{"formula": "HfSn3O8 (hafnium tin oxide)", "sg": "C222", "case": "-1.5% biaxial strain in the (001) plane", "xc": "PBEsol", "computed bandgap energy [eV]": 2.50}